First-principles data

[DD-PBE0 on HSE06 geometries] zinc-blende SiGe in F-43m, Sn on Ge's site next to interstitial H, an ordered alloy, charge 0, spin 1/2, about C3v symmetry, nucleus: Si with 3 Ge at 2.39 to 2.40 Å and 1 Sn at 2.55 Å, 2.55 Å from the atom with the most spin, mean of 3 alike (remark: this charge is never the stable one; sensitive to the k-mesh; rough, as it's sensitive to the k-mesh; the isotropic part lacks core polarization): isotropic hyperfine constant a(²⁹Si) = -3.44 MHz, ²⁹Si dipolar hyperfine coupling T (A∥ = a_iso + 2T) = -3.16 MHz
[HSE06] hexagonal La2O3 in P-3m1, no. 164, N(O)–Sr(La), charge +3, spin 1/2, on the O site with 4 La at a mean 2.39 Å, about C1 symmetry, nucleus: O with 1 N at 1.35 Å, 1 Sr at 2.45 Å and 3 La at 2.52 to 3.26 Å, 1.35 Å from the atom with the most spin, mean of 2 alike: spin-up minus spin-down p occupation in the atom's PAW sphere = 0.146 electrons
[DD-PBE0 on HSE06 geometries] monoclinic ZrO2, Cl(O)–Mg(Zr), charge -2, spin 1/2, on the O site with 3 Zr at a mean 2.09 Å, about C1 symmetry, nucleus: Mg with 5 O at 1.97 to 2.25 Å and 1 Cl at 2.35 Å, part of the defect, 4.63 Å from the atom with the most spin: C_Q(²⁵Mg) = -5.44 MHz, ∫(ρ↑ − ρ↓) dV over the atom's Voronoi cell = 0.000 electrons
[r2SCAN+rVV10] free-standing GeO2(110) thin film (rutile, P42/mnm, 4 cation layers), 1 O per face swapped for 2 Cl each, both faces, 2×1 cell of area 36 Å² (remark: not checked against measurements; the k-mesh can miss a band edge): mean ionization potential (IP) of the top and bottom surfaces = 8.10 eV, electron affinity referenced to the mean vacuum level of the two surfaces = 5.73 eV, calculated energy band gap (counting any surface states) = 2.4 eV